DFT results

At the r2SCAN+rVV10 level, KCu3Te2 in C2/m, No. 12 shows a net spin moment of 0.00 μ_B/atom.
According to DFT (r2SCAN), TiV2C in P4/nmm, No. 129 has a net spin moment of 0.00 μ_B/atom.
At the DFT (r2SCAN) level, cubic La2O3 in Ia-3 shows a net spin moment of 0.00 μ_B/atom.
At the DFT (r2SCAN) level, Nd4InTe3 in I4/mmm, No. 139 (remark: 4f moments left out) shows a net spin moment of 0.00 μ_B/atom.
At the hybrid DFT (HSE06) level, CdSe2O5 in C2/c, No. 15 shows a net spin moment of 0.00 μ_B/atom.
According to r2SCAN+rVV10, La3Ni2Si2N3 in I4/mmm, No. 139 has a net spin moment of 0.00 μ_B/atom.
According to DFT (r2SCAN), NaMgBO3 in P63/mmc, No. 194 has a net spin moment of 0.00 μ_B/atom.
At the DFT (r2SCAN) level, TiWTc in Cmcm shows a net spin moment of 0.00 μ_B/atom.
According to HSE06+D3, CuSiAsTe in R3m has a net spin moment of 0.00 μ_B/atom.
At the DFT (r2SCAN) level, CuZn2F5 in Cmcm, No. 63 shows a net spin moment of 0.00 μ_B/atom.
At the r2SCAN+U level, SrMnTeO6 in P312 shows a net spin moment of 0.00 μ_B/atom.
According to DFT (r2SCAN), La2GaP in Cmcm has a net spin moment of 0.00 μ_B/atom.
At the DFT (r2SCAN) level, HoRhO3 in Pnma (remark: 4f moments left out) shows a net spin moment of 0.00 μ_B/atom.
According to DFT (r2SCAN), ErFe2Al in P63/mmc, No. 194 (remark: 4f moments left out) has a net spin moment of 0.00 μ_B/atom.
According to r2SCAN+rVV10, AgAs3 in R-3m, No. 166 has a net spin moment of 0.00 μ_B/atom.
According to DFT (r2SCAN), Ca4CdIn3 in I4/mmm, No. 139 has a net spin moment of 0.00 μ_B/atom.
At the hybrid DFT (HSE06) level, Sr3Nb2O8 in R-3m, No. 166 shows a net spin moment of 0.00 μ_B/atom.
According to DFT (r2SCAN), Mg2CdS3 in Fdd2, No. 43 has a net spin moment of 0.00 μ_B/atom.
According to hybrid DFT (HSE06), half-Heusler ScPtSb in F-43m, No. 216 has a net spin moment of 0.00 μ_B/atom.
At the optB86b-vdW level, B20 manganese monosilicide in P213, No. 198 shows a net spin moment of 0.48 μ_B/atom. As measured, MnSi (P213) has a saturation moment per atom of 0.2 μB (below Curie temperature).
At the r2SCAN+rVV10 level, AgNb2Se4 in Pmc21 shows a net spin moment of 0.00 μ_B/atom.
At the r2SCAN+rVV10 level, SrSb2 in P21/m, No. 11 shows a net spin moment of 0.00 μ_B/atom.
At the r2SCAN+rVV10 level, Cu2ZnIn2S5 in Cm, No. 8 shows a net spin moment of 0.00 μ_B/atom.
At the DFT (r2SCAN) level, ScZr2In in I4/mmm, No. 139 shows a net spin moment of 0.00 μ_B/atom.